DFT results

Calculations on Ta3Cu (space group Cmmm) with r2SCAN meta-GGA yield a real part ε_1 of the complex permittivity for 633 nm light of -11 and an imaginary part of the dielectric constant at a wavelength of 633 nm of 15. Calculations on Ca3Pd2 (space group #148) with r2SCAN meta-GGA yield a real part ε_1 of the complex permittivity for 633 nm light of -7.2 and an imaginary part of the dielectric constant at a wavelength of 633 nm of 9.2. With r2SCAN meta-GGA, we obtain for Sc5Pd6Al (space group #71) a real part ε_1 of the complex permittivity for 633 nm light of -4.1 and an imaginary part of the dielectric constant at a wavelength of 633 nm of 5.6. Calculations on Sr2PtAuGa4 (space group #38) with r2SCAN meta-GGA yield a real part ε_1 of the complex permittivity for 633 nm light of -6.0 and an imaginary part of the dielectric constant at a wavelength of 633 nm of 14. With r2SCAN meta-GGA, we obtain for LaPt4In6 (space group #121) a real part ε_1 of the complex permittivity for 633 nm light of 17 and an imaginary part of the dielectric constant at a wavelength of 633 nm of 26. With r2SCAN meta-GGA, we obtain for Ti3NbIn2 (space group #164) a real part ε_1 of the complex permittivity for 633 nm light of 0.87 and an imaginary part of the dielectric constant at a wavelength of 633 nm of 27. Calculations on BaAu2Zn2 (space group #139) with r2SCAN meta-GGA yield a real part ε_1 of the complex permittivity for 633 nm light of -11 and an imaginary part of the dielectric constant at a wavelength of 633 nm of 22. Calculations on Y3Rh2Zn9 (space group #71) with r2SCAN meta-GGA yield a real part ε_1 of the complex permittivity for 633 nm light of -12 and an imaginary part of the dielectric constant at a wavelength of 633 nm of 15. With r2SCAN meta-GGA, we obtain for TiTa3Nb3 (space group #11) a real part ε_1 of the complex permittivity for 633 nm light of -3.8 and an imaginary part of the dielectric constant at a wavelength of 633 nm of 10. Calculations on MgHfCuAu (space group #216) with r2SCAN meta-GGA yield a real part ε_1 of the complex permittivity for 633 nm light of -4.0 and an imaginary part of the dielectric constant at a wavelength of 633 nm of 10. With r2SCAN meta-GGA, we obtain for Ca4Rh3C5 (space group #12) a real part ε_1 of the complex permittivity for 633 nm light of 2.8 and an imaginary part of the dielectric constant at a wavelength of 633 nm of 7.3. Calculations on La2YInO (space group P4/mmm) with r²SCAN+rVV10 yield a real part ε_1 of the complex permittivity for 633 nm light of -7.4 and an imaginary part of the dielectric constant at a wavelength of 633 nm of 18. With r2SCAN meta-GGA, we obtain for UHO (space group F-43m) a real part ε_1 of the complex permittivity for 633 nm light of 2.0 and an imaginary part of the dielectric constant at a wavelength of 633 nm of 4.0. With r2SCAN meta-GGA, we obtain for La4CoZn3 (space group P4/mmm) a real part ε_1 of the complex permittivity for 633 nm light of -1.5 and an imaginary part of the dielectric constant at a wavelength of 633 nm of 20. With r2SCAN meta-GGA, we obtain for MgRh2Sn (space group #123) a real part ε_1 of the complex permittivity for 633 nm light of 1.5 and an imaginary part of the dielectric constant at a wavelength of 633 nm of 18. With r2SCAN meta-GGA, we obtain for La2MgCu2 (space group #127) a real part ε_1 of the complex permittivity for 633 nm light of -6.9 and an imaginary part of the dielectric constant at a wavelength of 633 nm of 10.